Calculated properties

* in-diffusion of S at ferromagnetic Ni(100), 1.8 S atoms/nm², from its most stable site on the surface to that 2.15 to 4.3 Å deep: rev-vdW-DF2 (remark: not checked against measurements; rough, as the saddle is mainly a motion of other atoms; the saddle leads to a state with a displaced host atom) ΔZPE‡ -0.01 eV, pre-exp. factor (300 °C) 4e+12 s⁻¹
* inward H transport at the ε-TaN(10-11) surface terminated by N, the most weakly bound atom of an adsorbed layer of 9.5 H atoms/nm² (8 per cell), with the others left on the surface, from its most stable site on the surface to that up to 2.15 Å deep: rev-vdW-DF2 (remark: not checked against measurements; the highest saddle may be that of a move along the surface; the saddle leads to a state with another adatom moved) ΔZPE‡ -0.15 eV